Computed values

## alpha-aluminum(III) oxide [R-3c], Ge(Al)–Ca(Al) pair, charge -1, spin 1/2, about C3 symmetry, nucleus: Al with 6 O at 1.82 to 1.99 Å, 2.83 Å from the atom with the most spin, mean of 3 alike
HSE06 results
remark: this charge is never the stable one; the isotropic part lacks core polarization
aluminum-27 A-tensor principal value closest to zero: -3.24 MHz
principal ²⁷Al hyperfine coupling of second-largest magnitude: -4.54 MHz
principal ²⁷Al hyperfine coupling of largest magnitude: -4.82 MHz